Calculated properties

BiMnSn2Se5 (Cmc21), 119Sn Mössbauer spectrum | r²SCAN+rVV10 | ⟨δ⟩ relative to CaSnO₃ or SnO₂ 3.25 mm/s